Computed values

Crystal; Space group; Case; Method; Remark; Result
NdLaSe6; -; nanosheet; LDA; doubtful; "density of states within about 0.2 eV of the Fermi energy 0.264 states/eV per atom; near-EF spin polarization 9.09 %"
MgAg4Sn; F-43m; on the lattice of MgCu4Sn; PBE; doubtful; density of states within about 0.2 eV of the Fermi energy 0.126 states/eV per atom
SnGe5C2; P3m1; -; r²SCAN+rVV10; -; density of states within about 0.2 eV of the Fermi energy 0.338 states/eV per atom
NiZnN2Cl2; Amm2; at 6 GPa; LDA; doubtful: the average over energy may be far from the value at the Fermi level itself, and can even change the other way; density of states within about 0.2 eV of the Fermi energy 0.418 states/eV per atom
Ru2PAs; Pmc21; +6.75% shear strain between [010] and [001]; TPSS; -; density of states within about 0.2 eV of the Fermi energy 0.544 states/eV per atom
hcp iridium; P63/mmc; -; PBEsol; -; density of states within about 0.2 eV of the Fermi energy 1.140 states/eV per atom
sudovikovite (platinum diselenide); -; -; rVV10; -; "density of states within about 0.2 eV of the Fermi energy 0.226 states/eV per atom; isotropic shear modulus μ (Hill approximation) 31.45 GPa; VRH-averaged elastic modulus E 79.12 GPa; C11 159.9 GPa; C12 53.13 GPa; C13 34.56 GPa"
ScVNi2; P4/mmm; -; PBE; -; "density of states within about 0.2 eV of the Fermi energy 1.257 states/eV per atom; Fermi-surface average of vF 2.364 10⁵ m/s"
Fe2Ni2O; Cmmm; +1.5% uniaxial strain along [001], other dimensions held; PBE; -; "density of states within about 0.2 eV of the Fermi energy 0.653 states/eV per atom; near-EF spin polarization -62.61 %; maximum local spin moment 2.956 μB"
RuNiGaAl; P4mm; -1% biaxial strain in the (001) plane; PBE; -; "density of states within about 0.2 eV of the Fermi energy 0.349 states/eV per atom; Fermi-surface average of vF 5.301 10⁵ m/s"
Pt2In3Sn; R3m; -; PBE; -; density of states within about 0.2 eV of the Fermi energy 0.407 states/eV per atom
ZrMoN2; P-3m1; +1.5% biaxial strain in the (0001) plane, other dimensions held; PBE; doubtful; density of states within about 0.2 eV of the Fermi energy 0.370 states/eV per atom
WMo; Cmmm; -; PBEsol; -; density of states within about 0.2 eV of the Fermi energy 0.540 states/eV per atom
B2 MgY; Pm-3m; -; PBEsol+SOC; -; "density of states within about 0.2 eV of the Fermi energy 1.310 states/eV per atom; Fermi-surface average of vF 2.973 10⁵ m/s"
ReSTe; P-6m2; at 4 GPa; r²SCAN+rVV10; -; "density of states within about 0.2 eV of the Fermi energy 0.585 states/eV per atom; near-EF spin polarization 25.66 %; maximum local spin moment 0.756 μB"
HfTiVN3; P3m1; +0.8% biaxial strain in the (10-10) plane; PBEsol; -; "density of states within about 0.2 eV of the Fermi energy 0.484 states/eV per atom; E(ε) − E(0) 2.107 meV/atom; mean in-plane stress (negative in compression) 4.460 GPa"